Simulation summary

We ran MACE-MPA-0 (machine-learned potential) on In₂GaAlO₄ (P312) and found that its atomic volume is 13 Å^3/atom.
When a sheet of GeSc₂Se₄ (-0.75% equibiaxial in-plane strain) is calculated with r²SCAN+rVV10, the mean distance to the closest neighbouring atom is 2.619 Å, the thickness d from the bottommost to the topmost atom is 10.65 Å, the minimum first-shell distance around Ge is 2.577 Å and the largest Ge–ligand distance in the first coordination shell is 2.577 Å.